the reaction CH2CCH* → CH2C* + CH* on Si/Ti-terminated C54-TiSi2(131) (axes a < b < c) was studied in optB88-vdW//rev-vdW-DF2 (remark: the same calculation in rev-vdW-DF2 missed its lab check; a much lower path may exist), where its activation barrier from the adsorbed reactant equals 1.10 eV.